Relaxed structures from a DFT study of Si substituting for Hf at the (-111) twin boundary in monoclinic HfO2

They can include metastable forms and reference structures, such as a clean host or a free molecule. Learned potentials proposed many of the starting structures, and made any amorphous part.

A periodic cell (Hf119O240Si), relaxed in r2SCAN:
360
Lattice="10.2331 -6.5272 0 9.9524 6.5272 0 3.0351 1.2752 31.4417" pbc="T T T"
O 6.107 -0.449 0.115
O 12.835 -0.444 0.114
O 9.333 6.074 0.117
O 7.746 -3.888 0.341
O 4.246 2.639 0.342
O 10.973 2.638 0.342
O 10.728 -1.732 0.547
O 4 -1.732 0.554
O 17.458 -1.734 0.55
Hf 4.17 0.426 0.597
Hf 10.9 0.433 0.598
Hf 17.63 0.427 0.6
Hf 6.003 -2.541 0.809
Hf 12.733 -2.538 0.812
Hf 9.233 3.984 0.81
Hf 9.523 -3.23 1.214
Hf 6.02 3.296 1.215
Hf 12.746 3.298 1.214
O 11.444 -4.099 1.306
Hf 0.997 0.385 1.325
Hf 7.721 0.383 1.326
Hf 14.451 0.385 1.327
O 7.94 2.425 1.302
O 14.666 2.426 1.304
O 7.936 -1.776 1.659
O 14.665 -1.775 1.659
O 11.161 4.751 1.66
O 9.243 -5.249 1.908
O 5.739 1.277 1.908
O 12.467 1.278 1.91
O 2.956 0.47 2.224
O 9.685 0.469 2.223
O 16.414 0.47 2.225
O 5.732 -2.102 2.872
O 12.461 -2.098 2.871
O 8.958 4.427 2.871
O 9.682 -2.929 3.254
O 6.178 3.598 3.255
O 12.906 3.599 3.256
O 0.76 0.171 3.496
O 7.488 0.171 3.495
O 14.217 0.172 3.496
Hf 7.666 -2.016 3.784
Hf 14.398 -2.016 3.783
Hf 10.894 4.512 3.786
O 7.513 -4.055 3.913
O 4.007 2.472 3.91
O 10.736 2.472 3.91
Hf 9.461 -4.973 4.058
Hf 5.955 1.553 4.056
Hf 12.684 1.554 4.057
Hf 2.713 0.91 4.229
Hf 9.443 0.911 4.225
Hf 16.172 0.911 4.228
O 4.658 0.024 4.392
O 11.388 0.023 4.394
O 18.117 0.024 4.394
Hf 4.473 -2.008 4.485
Hf 11.203 -2.01 4.481
Hf 7.701 4.518 4.482
O 11.433 -4.201 4.797
O 7.929 2.326 4.793
O 14.658 2.327 4.795
O 9.21 -1.116 4.99
O 15.94 -1.116 4.989
O 12.434 5.413 4.995
O 6.395 -1.899 5.377
O 13.125 -1.903 5.374
O 9.622 4.626 5.378
O 5.75 1.995 6.048
O 12.479 2 6.049
O 9.257 -4.531 6.052
O 2.945 1.183 6.42
O 9.676 1.18 6.415
O 16.406 1.182 6.417
O 10.955 -2.239 6.63
O 7.452 4.289 6.631
O 14.178 4.29 6.634
Hf 11.191 -4.432 6.948
Hf 7.69 2.095 6.939
Hf 14.418 2.095 6.941
O 7.5 0.061 7.068
O 14.228 0.06 7.058
O 10.724 6.588 7.068
Hf 2.715 -0.829 7.202
Hf 9.447 -0.834 7.184
Hf 16.177 -0.832 7.189
Hf 6.199 -1.494 7.384
Hf 12.932 -1.496 7.378
Hf 9.427 5.031 7.386
O 8.146 -2.387 7.5
O 14.875 -2.387 7.5
O 11.373 4.139 7.509
Hf 4.454 2.107 7.632
Hf 11.184 2.105 7.631
Hf 17.913 2.107 7.633
O 4.688 -0.088 7.946
O 11.424 -0.088 7.938
O 18.157 -0.087 7.941
O 9.199 3.015 8.15
O 12.7 -3.508 8.156
O 15.925 3.018 8.154
O 9.896 -4.317 8.531
O 6.393 2.208 8.517
O 13.123 2.202 8.522
O 2.511 -0.421 9.207
O 9.26 -0.434 9.19
O 15.979 -0.426 9.182
O 6.44 -1.217 9.575
O 13.165 -1.216 9.572
O 9.669 5.309 9.581
O 4.216 1.878 9.776
O 10.948 1.877 9.779
O 17.667 1.872 9.775
Hf 4.429 -0.316 10.094
Hf 11.18 -0.326 10.085
Hf 17.921 -0.311 10.093
O 10.989 -2.353 10.202
O 7.492 4.178 10.182
O 14.212 4.18 10.182
Hf 9.435 3.288 10.347
Hf 16.161 3.288 10.344
Hf 12.931 -3.236 10.35
Hf 9.689 -3.904 10.537
Hf 6.195 2.65 10.511
Hf 12.917 2.651 10.516
O 8.14 1.719 10.644
O 11.644 -4.792 10.665
O 14.861 1.73 10.658
Hf 7.984 -0.32 10.772
Hf 14.709 -0.313 10.772
Hf 11.184 6.23 10.821
O 8.166 -2.504 11.075
O 14.887 -2.503 11.085
O 11.392 4.04 11.087
O 5.972 0.596 11.302
O 12.695 0.598 11.315
O 19.425 0.605 11.316
O 3.183 -0.196 11.711
O 9.924 -0.221 11.699
O 16.622 -0.233 11.664
O 9.207 3.686 12.348
O 15.92 3.731 12.344
O 12.694 -2.789 12.356
O 6.427 2.912 12.646
O 9.897 -3.604 12.707
O 13.137 2.918 12.662
O 7.732 -0.553 12.898
O 14.442 -0.56 12.912
O 10.934 5.979 12.951
O 17.641 1.765 13.23
Hf 11.162 3.83 13.249
Hf 7.916 -2.723 13.251
Hf 14.648 -2.714 13.252
Hf 6.154 0.876 13.329
Hf 12.858 0.905 13.349
O 4.255 1.782 13.323
O 10.939 1.78 13.281
Hf 19.589 0.915 13.488
Hf 9.65 0.23 13.743
Hf 16.381 0.19 13.712
Hf 2.955 0.223 13.783
O 18.313 -0.666 13.871
Hf 11.462 -2.756 13.972
O 4.946 -0.611 13.971
O 11.633 -0.587 14.025
Hf 7.973 3.773 13.959
Hf 14.722 3.772 13.977
O 11.55 -4.918 14.166
O 14.629 1.552 14.226
O 7.887 1.545 14.268
O 16.241 -1.958 14.493
O 9.504 -1.865 14.522
O 12.795 4.648 14.461
O 6.665 -2.507 14.82
O 13.348 -2.511 14.841
O 9.88 4.055 14.815
O 19.334 1.487 15.512
O 9.806 1.04 15.64
O 16.538 0.994 15.581
O 3.133 1.019 15.682
O 12.558 2.092 15.835
O 5.905 1.91 16.126
O 11.294 -3.133 16.173
O 7.939 3.417 16.162
O 14.675 3.367 16.178
O 14.744 -0.861 16.323
O 11.257 5.683 16.3
Hf 11.42 -5.315 16.396
O 7.89 -0.744 16.415
Hf 14.615 1.227 16.427
Hf 7.908 1.298 16.489
Hf 12.721 4.197 16.602
Hf 16.213 -2.345 16.651
Hf 9.509 -2.106 16.674
Hf 12.928 -1.741 16.833
Hf 9.415 4.823 16.826
Hf 6.154 -1.794 16.916
O 4.27 -0.886 16.984
O 17.653 -0.882 17.028
Hf 17.885 1.158 17.04
O 10.946 -0.795 17.089
Hf 11.166 1.265 17.109
Hf 4.396 1.139 17.31
O 17.728 3.322 17.29
O 14.339 -3.147 17.42
O 10.848 3.4 17.403
O 13.06 0.331 17.621
O 19.79 0.34 17.674
O 15.872 1.3 17.994
O 12.561 -5.226 18.054
O 9.136 1.359 18.076
O 6.252 0.209 18.222
O 9.83 -2.779 18.612
O 6.321 3.651 18.618
O 13.044 3.692 18.576
O 15.91 4.208 18.873
O 12.625 -2.015 18.967
O 9.108 4.507 18.957
O 18.052 1.437 19.241
O 11.372 1.448 19.261
O 4.446 1.514 19.365
Hf 7.885 -2.991 19.512
Hf 11.121 3.659 19.541
Hf 14.57 -2.945 19.574
O 14.81 -0.854 19.602
O 8.091 -0.827 19.649
O 11.259 5.676 19.618
Hf 12.89 0.024 19.787
Hf 19.568 0.03 19.785
Si 6.711 0.118 19.837
Hf 2.601 0.72 20.019
Hf 16.073 0.705 19.958
Hf 9.493 0.751 20.006
O 14.143 1.588 20.135
Hf 11.1 -2.904 20.224
O 7.439 1.554 20.164
O 20.81 1.597 20.191
Hf 7.597 3.641 20.199
Hf 14.363 3.662 20.181
O 10.898 -0.718 20.524
O 17.6 -0.736 20.507
O 13.851 5.68 20.526
O 9.593 2.728 20.743
O 13.029 -3.746 20.809
O 16.347 2.686 20.788
O 9.153 -2.967 21.106
O 15.903 -2.963 21.118
O 12.373 3.463 21.099
O 6.268 -0.371 21.392
O 13.059 -0.439 21.781
O 19.771 -0.446 21.783
O 9.123 0.416 22.122
O 15.852 0.394 22.148
O 12.315 6.982 22.173
O 14.577 3.835 22.336
O 11.313 -2.675 22.391
O 7.843 3.834 22.356
Hf 14.281 6.036 22.527
Hf 11.115 -0.502 22.684
Hf 17.831 -0.504 22.668
O 4.553 1.54 22.749
O 11.286 1.533 22.764
O 18.028 1.532 22.769
Hf 9.346 2.439 22.935
Hf 16.063 2.422 22.908
Hf 12.832 -4.077 22.951
Hf 9.359 -3.442 23.092
Hf 5.856 3.075 23.091
Hf 12.601 3.085 23.073
O 17.354 3.998 23.202
O 14.145 -2.545 23.291
Hf 7.603 -0.511 23.289
O 10.638 3.977 23.275
Hf 14.352 -0.51 23.363
Hf 10.827 6.022 23.362
O 7.367 1.668 23.63
O 14.102 1.677 23.651
O 20.817 1.685 23.677
O 12.817 5.108 23.824
O 9.565 -1.408 23.862
O 16.328 -1.433 23.881
O 5.687 -0.605 24.096
O 12.395 -0.564 24.258
O 19.115 -0.571 24.257
O 13.039 -4.554 24.932
O 9.538 1.954 24.912
O 16.275 1.958 24.91
O 5.631 2.773 25.271
O 12.356 2.778 25.268
O 19.072 2.791 25.268
O 7.824 -0.291 25.43
O 14.579 -0.283 25.51
O 11.075 6.238 25.507
O 11.314 -2.588 25.835
Hf 7.607 1.894 25.812
Hf 14.335 1.895 25.815
Hf 21.058 1.902 25.829
O 7.821 3.929 25.839
O 14.553 3.936 25.791
Hf 9.357 -1.721 26.03
Hf 16.097 -1.729 26.042
Hf 12.592 4.796 26.014
Hf 5.869 -1.043 26.156
Hf 12.603 -1.047 26.24
Hf 19.332 -1.048 26.236
O 13.876 6.36 26.348
O 10.627 -0.165 26.414
O 17.36 -0.167 26.425
Hf 4.113 1.881 26.475
Hf 10.842 1.88 26.477
Hf 17.564 1.882 26.474
O 14.12 -2.46 26.749
O 10.612 4.063 26.745
O 17.34 4.084 26.728
O 6.091 0.969 27.029
O 12.81 0.981 27.05
O 19.539 0.985 27.05
O 12.386 -4.702 27.434
O 8.875 1.821 27.424
O 15.602 1.849 27.427
O 9.606 -2.397 27.966
O 16.342 -2.406 27.975
O 12.842 4.141 27.951
O 15.61 5.162 28.323
O 12.389 -1.369 28.372
O 8.887 5.162 28.371
O 4.357 2.082 28.601
O 11.081 2.088 28.605
O 17.804 2.091 28.605
Hf 14.306 -2.26 28.91
Hf 10.802 4.274 28.904
Hf 17.52 4.278 28.891
O 7.779 -0.189 28.995
O 14.511 -0.19 28.989
O 11.003 6.339 28.999
Hf 5.795 0.666 29.174
Hf 12.518 0.672 29.193
Hf 19.245 0.675 29.192
Hf 9.219 1.266 29.402
Hf 15.944 1.264 29.399
Hf 22.677 1.264 29.405
Hf 10.833 -2.304 29.567
Hf 17.571 -2.303 29.57
Hf 14.072 4.228 29.551
O 10.686 -0.228 29.714
O 17.413 -0.227 29.714
O 13.921 6.296 29.71
O 7.262 2.066 29.849
O 13.991 2.068 29.849
O 20.719 2.068 29.853
O 12.869 -3.114 30.164
O 9.365 3.417 30.159
O 16.084 3.437 30.154
O 8.887 -2.1 30.387
O 15.622 -2.1 30.394
O 12.125 4.426 30.384
O 5.299 1.447 31.197
O 12.028 1.449 31.198
O 18.757 1.448 31.2

A periodic cell (Hf119O240Si), relaxed in r2SCAN:
360
Lattice="10.2331 -6.5272 0 9.9524 6.5272 0 3.0351 1.2752 31.4417" pbc="T T T"
O 6.11 -0.457 0.126
O 12.839 -0.455 0.127
O 9.335 6.072 0.127
O 7.751 -3.896 0.353
O 4.244 2.631 0.353
O 10.974 2.632 0.354
O 4.002 -1.739 0.555
O 10.73 -1.739 0.552
O 17.46 -1.739 0.552
Hf 4.175 0.422 0.611
Hf 10.905 0.423 0.609
Hf 17.634 0.422 0.611
Hf 6.01 -2.546 0.823
Hf 12.739 -2.545 0.82
Hf 9.236 3.982 0.822
Hf 9.527 -3.234 1.223
Hf 6.023 3.292 1.218
Hf 12.75 3.293 1.224
O 11.448 -4.104 1.32
Hf 0.999 0.381 1.336
Hf 7.726 0.38 1.333
Hf 14.455 0.382 1.335
O 7.945 2.423 1.321
O 14.673 2.423 1.322
O 7.94 -1.78 1.667
O 14.671 -1.779 1.664
O 11.166 4.748 1.668
O 9.248 -5.253 1.919
O 5.743 1.274 1.915
O 12.471 1.275 1.918
O 2.962 0.461 2.235
O 9.691 0.46 2.233
O 16.419 0.46 2.235
O 5.736 -2.092 2.88
O 12.466 -2.093 2.875
O 8.962 4.436 2.878
O 9.687 -2.927 3.262
O 6.183 3.6 3.258
O 12.912 3.6 3.264
O 0.765 0.172 3.506
O 7.493 0.173 3.503
O 14.222 0.173 3.504
Hf 7.672 -2.014 3.793
Hf 14.407 -2.014 3.787
Hf 10.9 4.514 3.795
O 7.517 -4.054 3.91
O 4.012 2.474 3.91
O 10.741 2.473 3.91
Hf 9.466 -4.97 4.066
Hf 5.961 1.556 4.06
Hf 12.69 1.556 4.065
Hf 2.718 0.914 4.237
Hf 9.448 0.915 4.231
Hf 16.177 0.914 4.235
O 4.666 0.029 4.408
O 11.394 0.028 4.408
O 18.124 0.028 4.41
Hf 4.478 -2.003 4.493
Hf 11.207 -2.006 4.486
Hf 7.704 4.522 4.488
O 11.437 -4.197 4.8
O 7.935 2.332 4.795
O 14.665 2.331 4.8
O 9.215 -1.111 4.995
O 15.946 -1.112 4.995
O 12.441 5.415 5.001
O 6.402 -1.904 5.386
O 13.133 -1.903 5.376
O 9.627 4.623 5.385
O 5.758 2.016 6.048
O 9.258 -4.51 6.055
O 12.486 2.016 6.053
O 2.952 1.193 6.423
O 9.679 1.194 6.419
O 16.414 1.194 6.423
O 10.96 -2.228 6.634
O 7.457 4.299 6.637
O 14.186 4.299 6.643
Hf 7.7 2.106 6.942
Hf 14.428 2.109 6.945
Hf 11.192 -4.422 6.952
O 7.503 0.069 7.055
O 14.238 0.074 7.055
O 10.728 6.597 7.056
Hf 2.72 -0.817 7.21
Hf 9.449 -0.824 7.19
Hf 16.19 -0.818 7.198
Hf 6.206 -1.483 7.391
Hf 12.94 -1.476 7.372
Hf 9.429 5.047 7.39
O 8.153 -2.375 7.518
O 14.887 -2.372 7.516
O 11.379 4.154 7.523
Hf 4.465 2.118 7.625
Hf 11.186 2.121 7.632
Hf 17.922 2.114 7.643
O 4.696 -0.074 7.945
O 11.428 -0.073 7.932
O 18.165 -0.073 7.946
O 12.71 -3.491 8.144
O 9.204 3.032 8.155
O 15.935 3.027 8.167
O 9.902 -4.327 8.536
O 6.405 2.207 8.519
O 13.132 2.217 8.525
O 2.514 -0.393 9.208
O 9.253 -0.4 9.19
O 15.998 -0.389 9.19
O 6.442 -1.191 9.58
O 13.178 -1.191 9.559
O 9.672 5.341 9.586
O 4.225 1.895 9.769
O 10.95 1.899 9.772
O 17.68 1.885 9.793
Hf 4.435 -0.29 10.093
Hf 11.18 -0.313 10.071
Hf 17.944 -0.287 10.12
O 10.981 -2.337 10.165
O 7.502 4.194 10.168
O 14.223 4.203 10.176
Hf 12.941 -3.215 10.305
Hf 9.44 3.308 10.349
Hf 16.168 3.308 10.352
Hf 6.208 2.664 10.508
Hf 12.918 2.686 10.504
Hf 9.689 -3.896 10.554
O 11.658 -4.761 10.658
O 8.149 1.743 10.668
O 14.875 1.754 10.683
Hf 7.977 -0.299 10.788
Hf 14.726 -0.294 10.766
Hf 11.168 6.263 10.824
O 8.155 -2.481 11.083
O 14.913 -2.483 11.067
O 11.387 4.062 11.078
O 5.969 0.621 11.319
O 12.707 0.638 11.279
O 19.441 0.624 11.379
O 16.652 -0.25 11.685
O 3.177 -0.198 11.709
O 9.928 -0.208 11.684
O 12.718 -2.623 12.265
O 9.2 3.749 12.353
O 15.919 3.749 12.362
O 9.857 -3.57 12.674
O 6.426 2.943 12.655
O 13.149 3.002 12.666
O 7.721 -0.538 12.912
O 14.465 -0.516 12.9
O 10.937 5.997 12.941
Hf 14.679 -2.675 13.221
O 17.659 1.774 13.23
Hf 7.941 -2.716 13.26
Hf 12.875 0.941 13.295
O 4.221 1.827 13.252
O 10.957 1.827 13.266
Hf 11.163 3.869 13.252
Hf 6.13 0.929 13.362
Hf 19.662 0.987 13.646
Hf 9.673 0.232 13.717
Hf 16.407 0.239 13.724
Hf 2.87 0.271 13.721
O 11.653 -4.748 13.831
Hf 11.502 -2.702 13.822
O 11.677 -0.522 13.949
O 4.894 -0.568 13.982
O 18.372 -0.585 14.048
Hf 7.986 3.799 13.966
Hf 14.712 3.819 13.966
O 7.938 1.575 14.218
O 14.597 1.592 14.248
O 16.261 -1.89 14.449
O 9.592 -1.836 14.432
O 12.727 4.675 14.577
O 13.314 -2.494 14.809
O 6.644 -2.45 14.827
O 9.903 4.122 14.815
O 9.837 1.047 15.598
O 16.492 1.003 15.609
O 3.084 1.161 15.614
O 19.024 2.173 15.567
O 10.725 6.599 15.717
O 5.875 2 15.806
O 12.568 2.057 15.995
O 14.729 3.33 16.228
O 7.963 3.426 16.16
O 11.443 -3.575 16.328
O 8.074 -0.858 16.331
O 14.745 -0.905 16.331
Si 11.854 -5.208 16.406
Hf 7.914 1.248 16.411
Hf 14.596 1.178 16.446
Hf 9.472 -2.478 16.536
Hf 16.241 -2.342 16.608
Hf 12.862 4.093 16.645
Hf 9.377 5.012 16.7
Hf 12.946 -1.831 16.803
Hf 6.239 -1.724 16.823
O 11.009 -1.026 16.786
O 4.247 -0.87 16.915
O 17.598 -0.857 16.97
Hf 11.14 1.036 17.084
Hf 4.49 1.171 17.108
Hf 17.837 1.224 17.081
O 10.919 3.79 17.335
O 14.358 -3.233 17.402
O 17.573 3.361 17.416
O 13.034 0.2 17.639
O 6.362 0.319 17.65
O 19.628 0.325 17.717
O 2.314 1.086 17.898
O 9.17 1.329 18.004
O 15.821 1.301 18.031
O 9.799 -2.806 18.578
O 6.311 3.642 18.583
O 13.082 3.662 18.616
O 12.624 -2.064 18.962
O 9.089 4.508 18.955
O 15.851 4.516 18.971
O 4.55 1.384 19.218
O 11.343 1.437 19.187
O 18.003 1.461 19.298
Hf 7.867 -2.908 19.548
Hf 14.603 -2.927 19.543
Hf 11.079 3.64 19.49
O 8.069 -0.851 19.631
O 14.797 -0.885 19.619
O 11.27 5.653 19.659
Hf 6.117 0.005 19.802
Hf 12.85 -0.002 19.783
Hf 19.521 0.019 19.753
Hf 2.583 0.672 19.965
Hf 9.349 0.705 19.977
Hf 16.068 0.701 19.988
O 7.392 1.569 20.139
O 20.843 1.571 20.119
Hf 11.088 -2.933 20.177
O 14.108 1.556 20.163
Hf 7.611 3.611 20.184
Hf 14.329 3.6 20.231
O 10.873 -0.721 20.492
O 17.572 -0.746 20.511
O 14.081 5.781 20.522
O 13.084 -3.843 20.727
O 9.59 2.711 20.728
O 16.285 2.726 20.765
O 9.161 -2.988 21.107
O 15.889 -3.018 21.1
O 12.373 3.528 21.094
O 6.313 -0.453 21.779
O 13.046 -0.463 21.773
O 19.756 -0.441 21.784
O 9.114 0.395 22.141
O 12.329 6.922 22.129
O 15.84 0.398 22.154
O 11.339 -2.709 22.338
O 7.834 3.816 22.347
O 14.55 3.823 22.375
Hf 11.103 -0.522 22.66
Hf 17.831 -0.515 22.665
Hf 14.314 6.012 22.671
O 4.559 1.52 22.755
O 11.289 1.518 22.75
O 18.014 1.528 22.758
Hf 12.842 -4.115 22.921
Hf 9.339 2.413 22.927
Hf 16.064 2.415 22.942
Hf 9.366 -3.46 23.097
Hf 5.863 3.066 23.093
Hf 12.58 3.07 23.087
O 14.139 -2.569 23.261
O 10.629 3.96 23.269
O 17.362 3.963 23.277
Hf 7.608 -0.526 23.366
Hf 14.334 -0.527 23.363
Hf 10.815 6.004 23.352
O 7.37 1.662 23.661
O 14.092 1.662 23.664
O 20.827 1.667 23.66
O 9.594 -1.444 23.872
O 16.317 -1.449 23.875
O 12.805 5.09 23.873
O 12.385 -0.59 24.249
O 5.659 -0.583 24.252
O 19.109 -0.583 24.258
O 13.047 -4.59 24.912
O 9.542 1.938 24.915
O 16.269 1.936 24.924
O 5.625 2.759 25.274
O 12.349 2.763 25.274
O 19.082 2.759 25.276
O 7.845 -0.306 25.508
O 14.57 -0.306 25.509
O 11.063 6.223 25.509
O 11.323 -2.612 25.843
Hf 7.605 1.879 25.829
Hf 14.329 1.88 25.83
Hf 21.062 1.876 25.828
O 7.819 3.915 25.844
O 14.545 3.916 25.84
Hf 9.366 -1.748 26.049
Hf 16.093 -1.747 26.048
Hf 12.585 4.782 26.044
Hf 5.872 -1.065 26.239
Hf 12.601 -1.065 26.239
Hf 19.33 -1.063 26.243
O 10.632 -0.185 26.422
O 17.359 -0.186 26.428
O 13.855 6.342 26.422
Hf 4.109 1.861 26.482
Hf 10.837 1.863 26.484
Hf 17.566 1.862 26.489
O 14.118 -2.478 26.755
O 10.612 4.05 26.757
O 17.342 4.05 26.757
O 6.083 0.965 27.058
O 12.81 0.967 27.058
O 19.539 0.967 27.061
O 12.383 -4.71 27.435
O 8.878 1.817 27.436
O 15.605 1.819 27.439
O 9.613 -2.415 27.982
O 16.341 -2.416 27.981
O 12.836 4.114 27.98
O 12.391 -1.381 28.376
O 8.887 5.145 28.379
O 15.615 5.146 28.377
O 4.351 2.071 28.615
O 11.079 2.072 28.617
O 17.808 2.072 28.619
Hf 14.305 -2.271 28.917
Hf 10.801 4.256 28.92
Hf 17.529 4.257 28.92
O 7.783 -0.203 29.004
O 14.51 -0.203 29.003
O 11.007 6.324 29.003
Hf 5.792 0.66 29.201
Hf 12.521 0.659 29.202
Hf 19.25 0.659 29.204
Hf 9.22 1.249 29.413
Hf 15.947 1.249 29.412
Hf 22.677 1.249 29.412
Hf 10.843 -2.316 29.579
Hf 17.57 -2.316 29.579
Hf 14.066 4.212 29.578
O 10.691 -0.242 29.73
O 17.419 -0.242 29.732
O 13.915 6.286 29.73
O 7.266 2.055 29.861
O 13.994 2.055 29.862
O 20.723 2.055 29.862
O 12.869 -3.12 30.176
O 9.366 3.41 30.182
O 16.093 3.409 30.178
O 8.896 -2.111 30.404
O 15.623 -2.112 30.402
O 12.12 4.416 30.403
O 5.302 1.444 31.209
O 12.03 1.444 31.208
O 18.76 1.445 31.209
